Simulation summary

Calculations on a restructured amorphous Si3N4 surface bearing NH2 and NH following exchange of 3.4 NH2 per nm² for fluorine (1.16 nm² supercell) with RPBE//r2SCAN+rVV10 (remark: one patch of a glass that a learned potential made) yield a ΔE_vac vs. the unmodified surface (referenced to the potential deep in the slab) of 1.30 eV.
With HSE06//r2SCAN+rVV10, we obtain for alpha-Al2O3 (0001) bearing 15.3 bridging OH per nm², with 10.2 OH per nm² replaced by Br (1.37 nm² supercell) (remark: a rebuilt layer, which a real surface needn't reach) a ΔE_vac vs. the unmodified surface (referenced to the potential deep in the slab) of 4.17 eV.
Calculations on a rearranged surface-fluorinated m-ZrO2(-111) slab bearing F, with a further 2 F substituted for each of 2.3 O atoms per nm² (1.33 nm² supercell) with rev-vdW-DF2//r2SCAN+rVV10 (remark: a rebuilt layer, which a real surface needn't reach) yield a ΔE_vac vs. the unmodified surface (referenced to the potential deep in the slab) of -0.29 eV.
With RPBE//r2SCAN+rVV10, we obtain for restructured clean β-Ga2O3(010) after a surface hydrogen uptake of 10.2 atoms nm⁻² (1.37 nm² supercell) (remark: a rebuilt layer, which a real surface needn't reach) a ΔE_vac vs. the unmodified surface (referenced to the potential deep in the slab) of -1.47 eV.
Calculations on F-adsorbed diamond(100) (θ = 23.7 F/nm², clean starting surface: 2×1, symmetric dimers) (1.01 nm² supercell) with rev-vdW-DF2//r2SCAN+rVV10 (remark: a rebuilt layer, which a real surface needn't reach; r2SCAN+rVV10 missed its lab check on level shifts; r2SCAN+rVV10's magnetism here may be an artefact) yield a ΔE_vac vs. the unmodified surface (referenced to the potential deep in the slab) of 1.59 eV.
Calculations on the previously adsorbate-free (110) face of rutile-structure TiO2 loaded with 7.8 HF per square nanometer (1.15 nm² supercell) with HSE06//r2SCAN+rVV10 (remark: a rebuilt layer, which a real surface needn't reach; sensitive to the slab's thickness) yield a ΔE_vac vs. the unmodified surface (referenced to the potential deep in the slab) of 0.02 eV.
With RPBE//r2SCAN+rVV10, we obtain for amorphous SiO2 with F (rearranged, 1.4 O replaced per nm², 2 F added per O removed) (1.45 nm² supercell) (remark: one patch of a glass that a learned potential made) a ΔE_vac vs. the unmodified surface (referenced to the potential deep in the slab) of 0.02 eV.
Calculations on AlN(10-10) from a bare start, with 4.3 N per nm² substituted, each by 3 Cl (0.93 nm² supercell) with rev-vdW-DF2//r2SCAN+rVV10 (remark: a rebuilt layer, which a real surface needn't reach) yield a ΔE_vac vs. the unmodified surface (referenced to the potential deep in the slab) of 1.83 eV.
With HSE06//r2SCAN+rVV10, we obtain for a rearranged hexagonal La2O3(0001) surface, hydroxylated with OH groups, with 0.8 F/nm² substituted one-for-one for OH (1.20 nm² supercell) a ΔE_vac vs. the unmodified surface (referenced to the potential deep in the slab) of 0.04 eV.
With rev-vdW-DF2//r2SCAN+rVV10, we obtain for germanium (100) surface, initially bare with p(2×2) buckled dimers, with 3.1 × 10¹⁴ N atoms/cm² adsorbed (1.28 nm² supercell) (remark: a rebuilt layer, which a real surface needn't reach; r2SCAN+rVV10 missed its lab check on level shifts) a ΔE_vac vs. the unmodified surface (referenced to the potential deep in the slab) of -0.03 eV.
With HSE06//r2SCAN+rVV10, we obtain for F-substituted monolayer MoS2 with 8.6 S atoms per nm² replaced (1.40 nm² supercell) (remark: a rebuilt layer, which a real surface needn't reach) a ΔE_vac vs. the unmodified surface (referenced to the potential deep in the slab) of -0.26 eV.
With HSE06//r2SCAN+rVV10, we obtain for an initially bare In2O3(111) slab in the bixbyite structure with 6.8 O/nm² removed and 2 Br added in place of each (1.78 nm² supercell) (remark: a rebuilt layer, which a real surface needn't reach) a ΔE_vac vs. the unmodified surface (referenced to the potential deep in the slab) of 1.52 eV.
With rev-vdW-DF2//r2SCAN+rVV10, we obtain for hydroxylated monoclinic HfO2(001), with 7.6 bridging OH per nm², after adsorbing 5.7 HCl per nm² (1.05 nm² cell) (remark: a rebuilt layer, which a real surface needn't reach) a ΔE_vac vs. the unmodified surface (referenced to the potential deep in the slab) of 1.69 eV.
Calculations on Br-substituted, OH-terminated amorphous InGaZnO4 (rearranged, 3.4 OH nm⁻² replaced) (1.16 nm² supercell) with rev-vdW-DF2//r2SCAN+rVV10 (remark: a rebuilt layer, which a real surface needn't reach; one patch of a glass that a learned potential made) yield a ΔE_vac vs. the unmodified surface (referenced to the potential deep in the slab) of 0.66 eV.
Calculations on the initially clean wurtzite ZnO(10-10) surface after adsorption of 4.5 HCl molecules per nm² (1.34 nm² supercell) with RPBE//r2SCAN+rVV10 yield a ΔE_vac vs. the unmodified surface (referenced to the potential deep in the slab) of 1.20 eV.
Calculations on initially bare GaN(10-10), after adsorbing 2.0 HCl per nm² (0.99 nm² cell) with r2SCAN+rVV10 yield a ΔE_vac vs. the unmodified surface (referenced to the potential deep in the slab) of 0.80 eV.
Calculations on MgO(100) from a bare start, with 2.8 O per nm² substituted, each by 2 Br (1.41 nm² supercell) with r2SCAN+rVV10 (remark: a rebuilt layer, which a real surface needn't reach) yield a ΔE_vac vs. the unmodified surface (referenced to the potential deep in the slab) of 2.33 eV.
Calculations on (111)-oriented bixbyite-phase Y2O3 with HF adsorbed on its previously bare surface at an areal density of 6.2 nm⁻² (1.94 nm² supercell) with HSE06//r2SCAN+rVV10 (remark: a rebuilt layer, which a real surface needn't reach) yield a ΔE_vac vs. the unmodified surface (referenced to the potential deep in the slab) of -1.21 eV.
Calculations on Cl-exchanged Si(111):H (one H per top Si atom) with 2.6 H per nm² converted to Cl (1.15 nm² supercell) with HSE06//r2SCAN+rVV10 (remark: r2SCAN+rVV10 missed its lab check on level shifts) yield a ΔE_vac vs. the unmodified surface (referenced to the potential deep in the slab) of 0.61 eV.
With r2SCAN+rVV10, we obtain for NiO(100) from a bare start, with 5.8 O per nm² substituted, each by 2 Cl (1.38 nm² supercell) (remark: a rebuilt layer, which a real surface needn't reach) a ΔE_vac vs. the unmodified surface (referenced to the potential deep in the slab) of 1.22 eV.
Calculations on hydroxylated rutile SnO2(110), with 4.7 terminal OH and 4.7 bridging OH per nm², after adsorbing 0.8 HCl per nm² (1.29 nm² supercell) with HSE06//r2SCAN+rVV10 (remark: sensitive to the slab's thickness) yield a ΔE_vac vs. the unmodified surface (referenced to the potential deep in the slab) of 0.03 eV.
With RPBE//r2SCAN+rVV10, we obtain for the initially clean α-MoO3(010) surface after adsorption of 5.4 HF molecules per nm² (1.29 nm² supercell) (remark: a rebuilt layer, which a real surface needn't reach; the slab may be too thin) a ΔE_vac vs. the unmodified surface (referenced to the potential deep in the slab) of -0.79 eV.
With RPBE//r2SCAN+rVV10, we obtain for initially bare Si0.5Ge0.5(100), with buckled dimers (p(2×2)), after adsorbing 3.3 Br per nm² (1.23 nm² supercell) (remark: one random arrangement of the alloy; r2SCAN+rVV10 missed its lab check on level shifts) a ΔE_vac vs. the unmodified surface (referenced to the potential deep in the slab) of 0.55 eV.
Calculations on HF-covered InP(110) (8.2 HF/nm², initially bare) (1.47 nm² supercell) with HSE06//r2SCAN+rVV10 (remark: a rebuilt layer, which a real surface needn't reach; r2SCAN+rVV10 missed its lab check on level shifts) yield a ΔE_vac vs. the unmodified surface (referenced to the potential deep in the slab) of 0.35 eV.